Computed values

DFT (r2SCAN) predicts that a neutral missing O atom in Cu₃TiO₄ in C2/m has a change in net magnetic moment per vacancy of 2 Bohr magnetons.

DFT (r2SCAN) gives a neutral Cu vacancy in Hf3Pd2CuInSn2 in P3m1 a change in net magnetic moment per vacancy of 0.00 Bohr magnetons.